Crystal	Space group	Case	Functional	Result
Zn3Ge7P6	I-43m	-	HSE06 hybrid DFT	theoretical least direct gap 1.32 eV; density 4.43 g/cm³; energy above competing phases 7 meV/atom
palladium titanium telluride PdTi4Te8	P-3m1	(0001) surface, slab: large	BEEF-vdW, on RPBE's structures	adsorption energy of Cl by BEEF-vdW -0.11 eV
VSb2I2	R-3m	-	r2SCAN+rVV10 (on a learned potential's structures, which DFT didn't relax again where its forces were small, with any size correction from that potential's own relaxations)	migration barrier for I by vacancies along the easiest path 1.22 eV
NiSnO3	R3c	-	HSE06 hybrid DFT	magnetic moment 0.0 μB per atom
In3SbSe3	Pm	-	r2SCAN+rVV10	formation energy -0.5 eV per atom
nickel tin arsenide Ni2SnAs	Pbcm	(111) surface, spin polarisation off	r2SCAN+rVV10	surface energy 1.4 J/m²
indium zirconium selenide In4ZrSe6	P-3m1	-	r2SCAN+rVV10	formation energy -0.9 eV per atom
molybdenum indium aluminum antimonide MoIn15Al16Sb32	P-42m	-	HSE06 hybrid DFT	theoretical band gap 0.6 eV